Simulation summary

Task: estimate the r2SCAN+rVV10 result for the reaction O-H* + CoCp(CO)2 → O-Co(CO)2* + CpH (first ligand exchange) on hydroxyl-covered α-Al2O3(0001) surface bearing 15.3 bridging OH groups nm⁻² (1.37 nm² cell) (remark: other bonds change too).
Answer: length of the new Co-O bond in the product 1.97 Å